r2SCAN meta-GGA predicts that PtBe₅ (F-43m) (T = 600 K) has a 50% thermal conductivity accumulation frequency at 100 nm grain size of 122 cm⁻¹ and a 90% thermal conductivity accumulation frequency at 100 nm grain size of 560 cm⁻¹.
r2SCAN meta-GGA predicts that LaY₇O₁₂ (I2₁2₁2₁) (T = 300 K) has a 50% thermal conductivity accumulation frequency at 100 nm grain size of 69 cm⁻¹ and a 90% thermal conductivity accumulation frequency at 100 nm grain size of 175 cm⁻¹.
r2SCAN+U predicts that Cu₂Mn₃O₈ (C2/m) (T = 300 K) has a 50% thermal conductivity accumulation frequency at 100 nm grain size of 103 cm⁻¹ and a 90% thermal conductivity accumulation frequency at 100 nm grain size of 286 cm⁻¹.
r2SCAN meta-GGA gives α-calcium zinc phosphate (T = 300 K) a 50% thermal conductivity accumulation frequency at 100 nm grain size of 50 cm⁻¹ and a 90% thermal conductivity accumulation frequency at 100 nm grain size of 154 cm⁻¹.